Simulation summary

At the r²SCAN level, CaGeSe2 (Pm) shows a calculated minimum vertical band gap of 0.996 eV.